formula	space group	case	theory	remark	ρ(300 K) [uOhm cm]	observed
PdTaGe	P-6m2	-	DFT-PBEsol	-	48.0	-
Ti3C2	P-3m1	-	DFT (r2SCAN)	-	42.5	-
Ni4PdW	F-43m	-	DFT (r2SCAN)	-	34.3	-
Ti3Sn	Pmmn	-	DFT (r2SCAN)	doubtful	121.3	-
RhPt2	P-3m1	-	DFT-PBEsol	-	9.0	-
InRuMg2	Imm2	-	DFT (r2SCAN)	-	33.3	-
TiZrC2	P-3m1	keeping the ZrTiN2 lattice	DFT-PBEsol	-	23.4	-
SrY2Al9	R-3m	-	DFT (r2SCAN)	-	28.5	-
SnPd	P213	-	DFT (r2SCAN)	-	66.1	-
MoW2VSi8	P4/mmm	-	DFT-PBEsol	-	23.7	-
TiN	R3m	-	DFT (r2SCAN)	doubtful	49.2	TiN (Fm-3m): resistivity 21.7 μΩ cm (bulk)
TiNbN	P31m	-	DFT-PBEsol	doubtful	62.5	-
MgIrCu2	P4/mmm	-	DFT (r2SCAN)	-	8.7	-
full-Heusler InNi2Sc	-	-	DFT (r2SCAN)	-	14.7	-
ZrPdGe	P63mc	-	DFT (r2SCAN)	doubtful	63.7	-
SnInAg	P2/m	-	DFT-PBEsol	-	15.5	-
IrMoVTi	F-43m	-	DFT-PBEsol	-	17.0	-
ZnCaSi	P4/nmm	-	DFT-PBEsol	-	48.2	-
Cu5Sc	F-43m	-	DFT-PBEsol	-	27.2	-
AlIn2Ti3	P4/mmm	keeping the Sc3In2Al lattice	DFT-PBEsol	-	48.1	-
Cu4IrTi	F-43m	-	DFT-PBEsol	-	42.6	-
TiRhSn	P63/mmc	on the lattice of TiRhGe	DFT (r2SCAN)	-	17.8	-
AgPtW2	Amm2	-	DFT-PBEsol	-	72.0	-
CdZnHfSc	P4mm	-	DFT-PBEsol	-	48.1	-